Calculations on the surface reaction C2H2_ads → CHC_ads + H_ads on single-crystal Cu(111) with rev-vdW-DF2 yield a breaking C-H bond distance at the TS of 1.59 Å, a ν_imag of the transition state (magnitude, slab frozen) of 1138 cm^-1, a net Bader charge of the adsorbate at the transition state of -0.70 e and a ZPE correction to the forward barrier of -0.20 eV.

With DFT-r2SCAN, we obtain for an isolated [0001] nanowire with a diameter of 1.56 nm, made of MoP [No. 187] (42 atoms per repeat, as Mo21P21) a N_broken/N_bulk for bonds no longer than 2.94 Å in the ideal cut of 13 % and a ratio of undercoordinated to total atoms Nuc/N_tot for the ideal bulk truncation of 38 %.

Calculations on a Zn atom (bonded to 4 O; 2.51 Å from the defect) at interstitial H (charge -1; as a hydroxyl; nearest metals Zn at 2.4 Å, Zn at 2.5 Å, Zn at 2.6 Å, In at 2.8 Å and Zn at 3.1 Å) in amorphous phase of In-Ga-Zn-O with 1:1:2 cation stoichiometry with DFT-r2SCAN (remark: such values missed their lab check; a learned potential made the glass; it may ionize in a larger cell; metals trap two of the electrons, and in HSE06 such forms are almost never as stable as charge +1) yield a ⁶⁷Zn quadrupolar coupling constant C_Q of 30.2 MHz and an EFG asymmetry parameter η of 0.79.

Calculations on V_O near the a-HfO2/a-InGaZn4O7 interface (6.6 Å into the amorphous InGaZn4O7 from interface 2, total charge +1, reaction: H in the O vacancy → the vacancy + H on a nearby anion) with DFT-HSE06 (remark: one path at one site in one model; an end point may not be fully relaxed; the path dips below its start; not checked against measurements) yield an activation energy of the forward reaction of 1.25 eV.

Calculations on the surface reaction COOH_ads → COH_ads + O_ads on single-crystal Rh(111) with harmonic transition-state theory on r2SCAN+rVV10//rev-vdW-DF2 (remark: the same calculation in rev-vdW-DF2 missed its lab check on barriers; the slab's lower magnetic state isn't used) yield a 200 °C forward rate constant, log10(k/s⁻¹) of -3.4, a 300 °C forward rate constant, log10(k/s⁻¹) of -0.6, a 400 °C forward rate constant, log10(k/s⁻¹) of 1.4 and a log10 of the backward rate constant in site⁻¹ s⁻¹ at 300 °C and unit coverages of -2.5.

Calculations on a layer of adsorbed NH3 on the Si-terminated PtSi(011) slab (axes labelled so that b < a < c) (1.58 nm² cell) with RPBE//rev-vdW-DF2 (remark: not checked against measurements) yield an E_ads per adsorbate at 0.6 nm⁻² (average, negative = bound) of -0.78 eV, an E_ads per adsorbate at 2.5 nm⁻² (average, negative = bound) of -0.55 eV, an E_ads per adsorbate at 3.8 nm⁻² (average, negative = bound) of -0.31 eV and an E_ads per adsorbate at 5.1 nm⁻² (average, negative = bound) of -0.14 eV.

With DFT-r2SCAN, we obtain for an O atom (bonded to 1 In and 3 Ga; 3.86 Å from the defect) at interstitial H (charge -1; as H on metal; nearest metals Zn at 1.7 Å, Ga at 1.9 Å, Ga at 2.5 Å, Ga at 2.8 Å and Zn at 3.1 Å) in amorphous phase of In-Ga-Zn-O with 1:2:1 cation stoichiometry (remark: such values missed their lab check; a learned potential made the glass; usually not the lowest form at this charge; includes a lasting rearrangement of the glass) a nuclear quadrupole coupling constant C_Q of ¹⁷O of 2.85 MHz and an EFG asymmetry parameter η of 0.86.

Calculations on the aqueous oxidation of the Si-Si bond of SiH(OH)-SiH2 in the ring SiH(OH)(SiH2)3 (a cluster model of amorphous silicon) by peracetic acid (3 further explicit waters, etchant at 1 mol/L, multistep oxidation) with ωB97M-V/C-PCM//B3LYP-D4 (remark: this method missed its lab check) yield a ΔG of the reactant complex vs. separated reactants (25 °C) of 21.8 kJ mol⁻¹, a ΔG(separated reactants → intermediate adduct) at 25 °C of 68.7 kJ mol⁻¹, a Gibbs free energy of TS2 (Si–O bond formation, Si–Si and O–O bond cleavage) relative to the separated reactants at 25 °C of 78.0 kJ mol⁻¹ and a free energy of the product complex with respect to the isolated reactants at 25 °C of -536.2 kJ mol⁻¹.

With DFT-r2SCAN, we obtain for Be-doped wurtzite ZnO with Be on 25% of cation sites ((0001) film at -3% biaxial strain, one quasi-random Zn36Be12O48 cell) (remark: the same calculation in r2SCAN+rVV10 missed its lab check) an ε∞ perpendicular to c of 3.81 and a high-frequency dielectric constant parallel to the c axis of 4.01.

Calculations on C2H2 on a distorted clean cubic TaN(100) surface (coverage 0.65 per nm², intact) with vdW-DF2 (remark: the same calculation in r2SCAN+rVV10 missed its lab check; the clean slab has a lower form in this method; the thin slab distorts; the surface is metastable, as it has a lower form; a bond of the surface opens) yield an E_ads (negative for stable adsorption) of -1.82 eV.

Calculations on the RhAl/Al0.67Sc0.33N/RhAl stack in short circuit ((0001)-oriented wurtzite film, Rh-terminated (001) electrodes) (8 cation planes thick, ordered alloy with zigzag chains of the rarer cation, CsCl-type RhAl strained to fit the film, abrupt single-domain model, planes counted from the interface that the polarization points away from) with r2SCAN+rVV10 (remark: not checked against measurements; the electrode is strained by up to 5.3%) yield a layer-averaged cation Bader charge (cation layer 1) of 2.21 e, a layer-averaged cation Bader charge (cation layer 2) of 2.22 e, a layer-averaged cation Bader charge (cation layer 3) of 2.23 e, a layer-averaged cation Bader charge (cation layer 4) of 2.22 e, a layer-averaged cation Bader charge (cation layer 5) of 2.23 e and a layer-averaged cation Bader charge (cation layer 6) of 2.22 e.

With rev-vdW-DF2, we obtain for SiHN(CH3)2_ad → SiN(CH3)2_ad + H_ad on IrSi (011) (Si-terminated, axes b < a < c) (remark: not checked against measurements) a ΔEr (each adsorbed species calculated separately) of 0.43 eV.